DFT results

Q: What does r²SCAN give for a (11$\bar{2}$0)-oriented Ga$_2$Al$_2$NP$_3$ surface (space group No. 160) (3.7-Å-thick slab)?
A: The electron affinity is 3.39 eV.

Q: What does BEEF-vdW give for intermetallic V$_5$RuGa$_2$ (space group No. 115)?
A: The mean density of states in a window of roughly ±0.4 eV centred on E$_F$ is 1.051 states/eV per atom.

Q: What does HSE give for Cs$_6$AgAuO$_2$ (cesium silver gold oxide) (space group No. 187)?
A: The volume per atom is 42.3 Å3/atom.

Task: estimate the MS-B86bl result for In$_3$Se$_2$S$_2$ (space group No. 12).
Answer: mean density of states in a window of roughly ±0.2 eV centred on E$_F$ 0.186 states/eV per atom

Q: What does HSE give for Cs$_5$HBr$_4$ (space group No. 139)?
A: The unit-cell edge length a is 5.140 angstrom, the c lattice constant is 35.96 angstrom, the density is 3.444 g/cm3, the ⟨d$_{NN}$⟩ is 3.523 angstrom and the smallest interatomic separation is 3.367 angstrom.

Task: estimate the HSE result for a (11$\bar{2}$0)-oriented intermetallic Au$_3$Zn surface (space group No. 187) (5.8-Å-thick slab).
Answer: computed band gap E$_g$ 0.00 eV

Task: estimate the r²SCAN result for a Zn-for-Sn substitution in intermetallic NbNiSn (space group No. 194) (1/12 substitution).
Answer: substitution energy 0.04 eV

Task: estimate the mBEEF result for intermetallic TiNbFe$_4$ (space group No. 216) (remark: doubtful).
Answer: mean density of states in a window of roughly ±0.4 eV centred on E$_F$ 0.897 states/eV per atom, spin polarization around the Fermi energy -22.63 % and largest atomic spin magnetic moment 2.284 μB

Task: estimate the GGA-PBEsol result for an As-for-O substitution in zircon-type yttrium orthovanadate (1/24 substitution).
Answer: substitution energy 7.26 eV

Q: What does HSE give for a C-for-N substitution in marcasite-type ruthenium dinitride (25% C substitution)?
A: The mean density of states in a window of roughly ±0.4 eV centred on E$_F$ is 0.276 states/eV per atom.

Task: estimate the HSE result for a (110) film of intermetallic ThAu$_2$In (≈12 Å thick, Au → Ag substitution at the outermost Au sites).
Answer: mean density of states in a window of roughly ±0.2 eV centred on E$_F$ 0.393 states/eV per atom

Task: estimate the r²SCAN result for Hf$_3$Zr$_2$VN$_6$ (hafnium zirconium vanadium nitride) (space group No. 99) (remark: not the ground state).
Answer: mean density of states in a window of roughly ±0.4 eV centred on E$_F$ 0.287 states/eV per atom, spin polarization around the Fermi energy 10.79 % and largest atomic spin magnetic moment 1.976 μB

Q: What does r²SCAN give for the (010) face of ZrCoGe (zirconium cobalt germanide) (space group No. 62) (3.9-Å-thick slab)?
A: The workfunction is 4.35 eV.

Q: What does BEEF-vdW give for intermetallic PtNi$_2$Cu$_3$ (space group No. 8)?
A: The mean density of states in a window of roughly ±0.2 eV centred on E$_F$ is 0.964 states/eV per atom.

Task: estimate the HSE result for RbMgCrBr6 (space group P312).
Answer: largest atomic spin magnetic moment 3.036 μB

Task: estimate the r²SCAN result for a (100)-oriented intermetallic TaNb$_2$Mo$_3$ surface (space group No. 51) (9.1-Å-thick slab).
Answer: ⟨d$_{NN}$⟩ 2.722 angstrom, geometric slab thickness excluding atomic radii 6.985 angstrom and smallest interatomic separation 2.680 angstrom

Task: estimate the HSE result for a Zr-for-Bi substitution (site 1 of 2) in rhombohedral barium bismuthate (1/8 substitution) (remark: doubtful: it includes the strain energy of another functional's geometry).
Answer: substitution energy -7.35 eV

Q: What does GGA-PBEsol give for a (111)-oriented intermetallic EuPd$_3$ surface (space group No. 221) (7.1-Å-thick slab)?
A: The spin polarization around the Fermi energy is 79.94 % and the largest atomic spin magnetic moment is 6.617 μB.

Task: estimate the HSE result for kesterite Cu2ZnSnSe4 (space group I-4).
Answer: computed HOMO-LUMO gap 0.802 eV

Q: What does HSE12s+SOC give for a (100) film of SrPd$_4$Si$_4$ (strontium palladium silicide) (thickness: approx. 8 Å, indexing: ordered cell, substitution: Pt for outermost Pd)?
A: The computed band gap E$_g$ is 0.00 eV.

Task: estimate the HSE result for PtSe (platinum selenide) (space group No. 194).
Answer: mean density of states in a window of roughly ±0.4 eV centred on E$_F$ 0.442 states/eV per atom

Task: estimate the rMS-RPBEl result for the neutral O interstitial in ordered Hf$_{0.25}$Zr$_{0.75}$Sb$_{0.5}$As$_{0.5}$ (space group No. 156) (32-atom supercell).
Answer: mean density of states in a window of roughly ±0.4 eV centred on E$_F$ 0.334 states/eV per atom

Task: estimate the PET-MAD-S 1.6 (machine-learned potential) result for a neutral Sb vacancy (site 4 of 4) in InAlAsSb (space group Cm) (32-atom cell, from the pure elements).
Answer: E$_{form}$ 2.27 eV

Q: What does optB86b-vdW give for a neutral Pd-on-Mg antisite defect in intermetallic MgHfPd$_2$ (space group No. 194) (32-atom supercell)?
A: The mean density of states in a window of roughly ±0.4 eV centred on E$_F$ is 0.544 states/eV per atom.

Task: estimate the vdW-DF2 result for the (100) surface of NdCoSb2 (space group P4/nmm) (4.3 Å film) (remark: doubtful: the cells may be in different spin or electronic states, so their differences needn't come from the stated change).
Answer: spin polarization around the Fermi energy 70.87 %

Task: estimate the PET-OMat-S (machine-learned potential) result for intermetallic Sc$_5$Ir$_4$In (space group No. 123).
Answer: compression modulus 110 GPa

Q: What does GAM give for a neutral Mo-on-vanadium antisite defect in Mo$_2$VO$_6$ (molybdenum vanadium oxide) (space group No. 136) (relative to the pure elements, supercell of 36 atoms) (remark: doubtful: it includes the strain energy of another functional's geometry)?
A: The E$_{form}$ is 2.19 eV.

Q: What does GGA-PBEsol give for intermetallic Ir$_3$RhCo$_4$ (space group No. 160)?
A: The magnetic moment is 0.83 μB per atom.

Q: What does r²SCAN give for ordered Cu$_2$HgGeTe$_{3.5}$S$_{0.5}$ (space group No. 1)?
A: The volume per atom is 27.5 Å3/atom.

Task: estimate the MN15-L result for As substituting for O (4-fold site) in bridgmanite (MgSiO3) (space group Pnma) (1 in 24).
Answer: net μ$_{spin}$ per cell 1 μB and largest atomic spin magnetic moment 0.423 μB

Task: estimate the vdW-DF-C09 result for the neutral Mo vacancy in Mo$_3$S$_3$I (space group No. 148) (28-atom supercell).
Answer: mean density of states in a window of roughly ±0.4 eV centred on E$_F$ 0.438 states/eV per atom

Task: estimate the r²SCAN result for an O-for-F substitution in manganese hexafluorotitanate (space group No. 225) (1/24 substitution).
Answer: computed HOMO-LUMO gap 0.219 eV